Simulation summary

transition-state theory on optB88-vdW//r2SCAN+rVV10 (no better than guessing on published processes) gives the initial uptake of HfCl4 after the inhibitor aniline (100 Pa; a full layer wherever it stays) on bare NiSi(010), in the setting Pnma, whose b is the shortest axis versus amorphous SiO2 with 4.1 OH per nm² (precursor pressure at the surface 10 Pa) (remark: r2SCAN+rVV10 missed its lab check on sticking probabilities; first steps on ideal surfaces, not a film's selectivity; one patch of a glass that a learned potential made; the slab has a lower form; this approach missed its lab check on selectivity; uptake on NiSi(010) is rough) a decimal log of the ratio of uptake rates on NiSi(010) and on SiO2 at 150 °C of -15.4, a decimal log of the ratio of uptake rates on NiSi(010) and on SiO2 at 250 °C of -13.4 and a decimal log of the ratio of uptake rates on NiSi(010) and on SiO2 at 350 °C of -12.0.